{"formula": "YSc2In2N5", "sg": "R3m", "case": "under uniaxial strain of +1.5% in the [1-100] direction, other dimensions fixed", "xc": "DFT (PBE)", "strain energy [meV atom⁻¹]": 2.588, "uniaxial stress σ (positive in tension) [GPa]": 4.710}
{"formula": "ZrTiSn2S8", "case": "2D slab, under an in-plane biaxial strain of +3%", "xc": "MACE-MPA-0 (machine-learned potential)", "strain energy [meV atom⁻¹]": 17.46, "average in-plane stress σ2D (+ tensile, − compressive) [N/m]": 2.204}